DFT results

When the (010) surface of AgOF (C2/m) (4.8 Å film) is calculated with hybrid DFT (HSE06) (remark: doubtful: it includes the strain energy of another functional's geometry), the γ_surf is 0.10 J/m2.
We ran hybrid DFT (HSE06) on the (010) surface of MgZr3Pt2PdAl2 (Amm2) (6.2 Å film) (remark: doubtful: it includes the strain energy of another functional's geometry) and found that its γ_surf is 2.20 J/m2.
We ran hybrid DFT (HSE06) on an orthorhombic Mn₃Ga₂Al(010) slab (Cmmm) (11.4 Å film) (remark: doubtful: it includes the strain energy of another functional's geometry) and found that its γ_surf is 0.73 J/m2.
When an orthorhombic Nb₄Pt(100) slab (Fmmm) (5.2 Å film) is calculated with DFT (PBEsol), the γ_surf is 2.64 J/m2.
We ran HSE12 on a monoclinic LiBaGaP₂(100) slab (C2/m) (10.8 Å film) (remark: doubtful: it includes the strain energy of another functional's geometry) and found that its γ_surf is 0.91 J/m2.
We ran HSEsol on a tetragonal CaCo₂Si₂(100) slab (I4/mmm) (9.6 Å film) (remark: doubtful: it includes the strain energy of another functional's geometry) and found that its γ_surf is 2.21 J/m2.
When a monoclinic Mg₂La₃In₄(010) slab (C2/m) (7.4 Å film) is calculated with r2SCAN+D3(BJ) (remark: doubtful: it includes the strain energy of another functional's geometry), the γ_surf is 1.14 J/m2.
We ran DFT (r2SCAN) on a tetragonal VMoFe₂(110) slab (P4/mmm) (3.9 Å film) (remark: doubtful) and found that its γ_surf is 2.32 J/m2.